Calculated properties

HISS run on InGa3P3As (P3m1) finished: min. optical phonon freq. at Γ (imag. as negative) = 57.61 1/cm